Formula  Space group  Method  Bulk modulus B [GPa]
Sc₇IrMo₈O₃₂  P1  r2SCAN+U  216
GdMgSn  I4/mmm  DFT (r2SCAN)  60
Rb₃La₂V₃O₁₂  C2/c  DFT (r2SCAN)  44
rubidium niobate  R3m  DFT-PBEsol  104
Co3Mn4O14  R3  r2SCAN+U+rVV10  80
NaScTe  I4/mmm  DFT-PBEsol  34
TiVB₂C  R3m  DFT (r2SCAN)  280
Ni₃GeV₄O₁₆  C2/m  r2SCAN+U  101
W₂NiRu  P4/mmm  DFT (r2SCAN)  305
Ba₄Mo₃O₁₂(SeO₃)  P1  DFT (r2SCAN)  55
Hf₆Pb₄B₃  R3̄m  DFT (r2SCAN)  104
Hf₂GeSiO₈  I4̄  DFT (r2SCAN)  247
Ca₄Ag₄BAs₃S₁₂  R3  DFT (r2SCAN)  32
V₂W₁₀N₁₃  I4/mmm  DFT (r2SCAN)  338
platinum ditelluride  R3̄m  r2SCAN+rVV10  40
FeSn(BO₃)₂  R3̄  DFT (r2SCAN)  165
BaNi2B2  I4/mmm  DFT-PBEsol  85
Bi₂O₃(SeO₄)  P2₁/c  r2SCAN+rVV10  53
Mg3NiSbTe2  R3m  r2SCAN+rVV10  62
L12 ScIr3  Pm-3m  DFT (r2SCAN)  265
NdScGe  I4/mmm  DFT (r2SCAN)  71
KTi6Ru6Al2Bi2  P-4m2  DFT (r2SCAN)  82
CsThIr₄Ge₄  P4/mmm  DFT (r2SCAN)  68
Lu₇ScHf₆N₁₄  R3̄  DFT (r2SCAN)  231